Calculated properties

compound & functional & highest phonon frequency ω_max [1/cm] & average phonon frequency [1/cm] & Debye temperature from the first moment of the phonon density of states [K] & widest phononic band gap [1/cm] & vibrational energy at 0 K [meV per atom] & specific heat at constant volume at 298 K [J g⁻¹ K⁻¹] \\
\hline
perovskite CaTcO3 & r²SCAN & 750 & 346 & 663 & 54 & 64.3 & 0.524 \\